With vdW-DF-C09, we obtain for Sb2B3P4As (space group R3m) (remark: doubtful: it includes the strain energy of another functional's geometry) a ΔE_f of 0.14 eV/atom.
With LDA, we obtain for ordered ZnS0.75Se0.25 (space group Pmn2_1) (remark: doubtful: it includes the strain energy of another functional's geometry) a ΔE_f of -0.87 eV/atom.
Calculations on ordered In0.2Ga0.8Sb (space group I-4) with r2SCAN+rVV10 yield a ΔE_f of -0.20 eV/atom.
Calculations on GaAl3As2BiSb (space group Cm) with HSE06 yield a ΔE_f of -0.32 eV/atom.
With RPA@r2SCAN, we obtain for Hf2PtNiGe2 (space group R3m) a ΔE_f of -0.85 eV/atom.
Calculations on K3HF2 (space group P-3m1) with LDA yield a ΔE_f of -2.04 eV/atom.
Calculations on ordered Rb0.5Cs0.5ScSe2 (space group P-6m2) with vdW-DF3-opt2 (remark: doubtful: it includes the strain energy of another functional's geometry) yield a ΔE_f of -1.66 eV/atom.
With HSE06, we obtain for Ir4Tl4AlB (space group C2/m) a ΔE_f of -0.06 eV/atom.
With vdW-DF2, we obtain for ScHf4Cu (space group P4/mmm) (remark: doubtful: it includes the strain energy of another functional's geometry) a ΔE_f of -0.03 eV/atom.
With mBEEF, we obtain for ordered AgMgInTe0.5Se2.5 (space group P1) (remark: doubtful: it includes the strain energy of another functional's geometry) a ΔE_f of -0.72 eV/atom.
With r2SCAN, we obtain for CsKRbLaI6 (space group R3) a ΔE_f of -1.89 eV/atom.
Calculations on NbRuCu4 (space group F-43m) with rSCAN (remark: doubtful: it includes the strain energy of another functional's geometry) yield a ΔE_f of -0.02 eV/atom.
With BEEF-vdW, we obtain for ordered Ti2BiSb0.5As2.5 (space group Pm) a ΔE_f of -0.34 eV/atom.
With HSE06, we obtain for ordered Rb0.5K1.5ZnSe2 (space group Cm) a ΔE_f of -1.17 eV/atom.
With rev-vdW-DF2, we obtain for HgGaBr (space group P3m1) a ΔE_f of -0.46 eV/atom.
Calculations on PbCd3Se3S (space group Cm) with LAK (remark: doubtful: it includes the strain energy of another functional's geometry) yield a ΔE_f of -0.75 eV/atom.
Calculations on Zn2AgGa (space group P4/mmm) with r2SCAN+rVV10 (remark: doubtful: it includes the strain energy of another functional's geometry) yield a ΔE_f of 0.05 eV/atom.
With r2SCAN+SOC, we obtain for SrMgCu2Zn2 (space group P-3m1) a ΔE_f of -0.17 eV/atom.
Calculations on B3PAsSb (space group P3m1) with r2SCAN yield a ΔE_f of 0.03 eV/atom.
Calculations on Ni6Zn2N (space group P4/mmm) with r2SCAN yield a ΔE_f of -0.14 eV/atom.
With mBEEF, we obtain for Mo2SnS6 (space group P-3m1) (remark: doubtful: it includes the strain energy of another functional's geometry) a ΔE_f of -0.39 eV/atom.
With vdW-DF3-opt1, we obtain for ScPdIn2 (space group P4/mmm) a ΔE_f of -0.51 eV/atom.
Calculations on LaNiZnGa2 (space group I-4m2) with PBEsol yield a ΔE_f of -0.50 eV/atom.
With r2SCAN, we obtain for AcRhH6 (space group R-3m) a ΔE_f of -0.57 eV/atom.